DFT results

We ran r²SCAN on a neutral zirconium-on-strontium antisite in Sr2ZrSnO6 in C2/m (30-atom cell, from the pure elements) and found that its defect formation energy is 2.39 eV.

When a neutral sodium vacancy defect in NaAcFeH6 in P3m1 (54-atom cell, from the pure elements) is calculated with PET-OMat-S (machine-learned potential), the defect formation energy is 0.94 eV.